{"compound": "sublimation 1/2 Ti2(C8H13O3)2(OiPr)6(s) → TiC17H34O6(g) (C8H13O3 has SMILES CC([O-])=CC(=O)OC(C)(C)C)", "system": "molecular crystal, space group P-1, Z = 2 in the primitive cell, hypothetical structure based on the Zr analogue", "method": "PBE0-D4//rev-vdW-DF2", "remark": "the same calculation in rev-vdW-DF2 missed its lab check on differences between like compounds", "sublimation energy excluding zero-point and thermal contributions [kJ mol⁻¹]": 107.6, "sublimation enthalpy at 298 K from the static energy with a −2RT correction [kJ mol⁻¹]": 102.7}
{"compound": "sublimation 1/2 Al2(C4H11OSi)2(CH2SiMe3)4(s) → AlC12H33OSi3(g) (C4H11OSi has SMILES C[Si](C)(C)C[O-], CH2SiMe3 has SMILES C[Si](C)(C)[CH2-])", "system": "molecular crystal, space group P-1, Z = 2 in the primitive cell, hypothetical structure based on the Ga analogue", "method": "PBE0-D4//rev-vdW-DF2", "remark": "the same calculation in rev-vdW-DF2 missed its lab check on differences between like compounds", "sublimation energy excluding zero-point and thermal contributions [kJ mol⁻¹]": 199.8, "Δ_subH at 298 K [kJ mol⁻¹]": 194.2}
{"compound": "sublimation 1/2 Nb2(C3H9NSi)2(NMe2)6(s) → NbC9H27N4Si(g) (C3H9NSi has SMILES C[Si](C)(C)[N-2])", "system": "molecular crystal, space group P-1, Z = 6 in the primitive cell, hypothetical structure based on the Ta analogue", "method": "rev-vdW-DF2", "remark": "this method missed its lab check on differences between like compounds; this functional's sublimation energies depend on the pseudopotentials", "sublimation energy excluding zero-point and thermal contributions [kJ mol⁻¹]": 120.4, "sublimation enthalpy at 298 K from the static energy with a −2RT correction [kJ mol⁻¹]": 115.4}
{"compound": "sublimation In2(tBu)4(C2H6NO)2(s) → In2(tBu)4(C2H6NO)2(g) (C2H6NO has SMILES CN(C)[O-])", "system": "molecular crystal, space group P-1, Z = 2 in the primitive cell, hypothetical structure based on the Ga analogue", "method": "r²SCAN+rVV10//rev-vdW-DF2", "remark": "the same calculation in rev-vdW-DF2 missed its lab check on differences between like compounds; the real compound may be bridged, and far less volatile", "sublimation energy excluding zero-point and thermal contributions [kJ mol⁻¹]": 149.8, "sublimation enthalpy at 298 K from the static energy with a −2RT correction [kJ mol⁻¹]": 144.8}
{"compound": "solid Cu4Ni2(dmae)4(acac)2(OH)2Cl4", "system": "molecular crystal, space group P21/c, 2 formula units per primitive cell", "method": "r²SCAN+rVV10//rev-vdW-DF2", "remark": "the same calculation in rev-vdW-DF2 missed its lab check on differences between like compounds; the crystal's electronic state is unsure", "sublimation energy excluding zero-point and thermal contributions [kJ mol⁻¹]": 255.4, "sublimation enthalpy at 298 K from the static energy with a −2RT correction [kJ mol⁻¹]": 250.4}
{"compound": "sublimation 1/2 Ti2(hmds)2(C3H9NSi)2(NMe2)2(s) → TiC11H33N3Si3(g) (C3H9NSi has SMILES C[Si](C)(C)[N-2])", "system": "molecular crystal, space group C2/c, Z = 2 in the primitive cell", "method": "rev-vdW-DF2", "remark": "this method missed its lab check on differences between like compounds; this functional's sublimation energies depend on the pseudopotentials", "sublimation energy excluding zero-point and thermal contributions [kJ mol⁻¹]": 247.6, "sublimation enthalpy at 298 K from the static energy with a −2RT correction [kJ mol⁻¹]": 242.6}
{"compound": "solid Re(C5HMe4)O3 (C5HMe4 has SMILES Cc1c(C)c(C)[cH-]c1C)", "system": "molecular crystal, space group P21/c", "method": "r²SCAN+rVV10//rev-vdW-DF2", "remark": "the same calculation in rev-vdW-DF2 missed its lab check on differences between like compounds", "sublimation energy excluding zero-point and thermal contributions [kJ mol⁻¹]": 135.9, "Δ_subH at 298 K [kJ mol⁻¹]": 130.1}
{"compound": "solid Cr(C8H11N)(CO)3 (C8H11N has SMILES CN(C)c1ccccc1)", "system": "molecular crystal, space group P-1, Z = 4 in the primitive cell", "method": "PBE0-D4//rev-vdW-DF2", "remark": "the same calculation in rev-vdW-DF2 missed its lab check on differences between like compounds", "sublimation energy excluding zero-point and thermal contributions [kJ mol⁻¹]": 113.7, "Δ_subH at 298 K [kJ mol⁻¹]": 107.4, "change in D4 dispersion energy on sublimation (static, gas minus crystal) [kJ mol⁻¹]": 95.4}
{"compound": "the sublimation 1/2 Zn2(C6H14O2PSe2)4(s) → ZnC12H28O4P2Se4(g) (C6H14O2PSe2 has SMILES CC(C)OP(=[Se])([Se-])OC(C)C)", "system": "molecular crystal, space group C2/c, 2 formula units per primitive cell", "method": "PBE0-D4//rev-vdW-DF2", "remark": "the same calculation in rev-vdW-DF2 missed its lab check on differences between like compounds", "sublimation energy excluding zero-point and thermal contributions [kJ mol⁻¹]": 146.8, "sublimation enthalpy at 298 K from the static energy with a −2RT correction [kJ mol⁻¹]": 141.8}
{"compound": "sublimation 1/2 Ga2(C9H14N2)2(Me)2(s) → GaC10H17N2(g) (C9H14N2 has SMILES CC(C)(C)[N-]Cc1ccc[n-]1)", "system": "molecular crystal, space group C2/c, Z = 4 in the primitive cell, hypothetical structure based on the Al analogue", "method": "rev-vdW-DF2", "remark": "this method missed its lab check on differences between like compounds; this functional's sublimation energies depend on the pseudopotentials", "sublimation energy excluding zero-point and thermal contributions [kJ mol⁻¹]": 163.6, "sublimation enthalpy at 298 K from the static energy with a −2RT correction [kJ mol⁻¹]": 158.6}
{"compound": "solid Gd(C9H15O2)3(phen) (C9H15O2 has SMILES CC(C)C(=O)C=C([O-])C(C)C)", "system": "molecular crystal, space group P21/c, 4 formula units per primitive cell, hypothetical packing copied from the Dy analogue", "method": "r²SCAN+rVV10//rev-vdW-DF2", "remark": "the same calculation in rev-vdW-DF2 missed its lab check on differences between like compounds", "sublimation energy excluding zero-point and thermal contributions [kJ mol⁻¹]": 207.2, "sublimation enthalpy at 298 K from the static energy with a −2RT correction [kJ mol⁻¹]": 202.3}
{"compound": "solid Rh(C12H21Si)(C5H11Si)2 (C12H21Si has SMILES Cc1c(C)c([Si](C)(C)C)[c-](C)c1C, C5H11Si has SMILES [CH-]=C[Si](C)(C)C)", "system": "molecular lattice, space group P212121, primitive-cell Z = 4", "method": "r²SCAN+rVV10//rev-vdW-DF2", "remark": "the same calculation in rev-vdW-DF2 missed its lab check on differences between like compounds", "sublimation energy excluding zero-point and thermal contributions [kJ mol⁻¹]": 137.3, "sublimation enthalpy at 298 K from the static energy with a −2RT correction [kJ mol⁻¹]": 132.3}
{"compound": "solid Fe(C15H19O)(C5H5) (C15H19O has SMILES c1c[cH-]c(OC2C3CC4CC(C3)CC2C4)c1)", "system": "molecular crystal, space group P21/c, Z = 4 in the primitive cell", "method": "rev-vdW-DF2", "remark": "this method missed its lab check on differences between like compounds; this functional's sublimation energies depend on the pseudopotentials", "sublimation energy excluding zero-point and thermal contributions [kJ mol⁻¹]": 132.9, "sublimation enthalpy at 298 K from the static energy with a −2RT correction [kJ mol⁻¹]": 128.0, "rigid-molecule static sublimation energy (in-crystal molecular geometry) [kJ mol⁻¹]": 136.2, "molecular relaxation energy (gas-phase minimum minus isolated molecule at its crystal geometry) [kJ mol⁻¹]": -3.3}
{"compound": "solid-state Hf(C14H18)2", "system": "molecular lattice, space group C2221, primitive-cell Z = 8", "method": "r²SCAN-D4//rev-vdW-DF2", "remark": "the same calculation in rev-vdW-DF2 missed its lab check on differences between like compounds", "sublimation energy excluding zero-point and thermal contributions [kJ mol⁻¹]": 126.5, "sublimation enthalpy at 298 K from the static energy with a −2RT correction [kJ mol⁻¹]": 121.5, "change in D4 dispersion energy on sublimation (static, gas minus crystal) [kJ mol⁻¹]": 89.8}
{"compound": "sublimation 1/2 In2(C5H10N)2(Me)4(s) → InC7H16N(g) (C5H10N has SMILES [NH-]C1CCCC1)", "system": "molecular crystal, space group P21, hypothetical packing copied from the Al analogue", "method": "rev-vdW-DF2", "remark": "this method missed its lab check on differences between like compounds; the real compound may be bridged, and far less volatile; this functional's sublimation energies depend on the pseudopotentials", "sublimation energy excluding zero-point and thermal contributions [kJ mol⁻¹]": 163.1, "Δ_subH at 298 K [kJ mol⁻¹]": 156.7}
{"compound": "the sublimation Ti2(dmap)2(OiPr)6(s) → Ti2(dmap)2(OiPr)6(g)", "system": "molecular crystal, space group P-1, 2 formula units per primitive cell, hypothetical packing copied from the Zr analogue, an ordered model of a disordered crystal", "method": "r²SCAN+rVV10//rev-vdW-DF2", "remark": "the same calculation in rev-vdW-DF2 missed its lab check on differences between like compounds; the molecule's bonding changes as it leaves the crystal", "sublimation energy excluding zero-point and thermal contributions [kJ mol⁻¹]": 152.7, "sublimation enthalpy at 298 K from the static energy with a −2RT correction [kJ mol⁻¹]": 147.8}